Compound  Space group  Theory  Result
Ga2BAlN3P  #6  r2SCAN  hole mass (harmonic mean over directions) 0.430 m_e
LuTiAl6  P-6m2  PET-OMat-S (machine-learned potential)  bulk modulus 83 GPa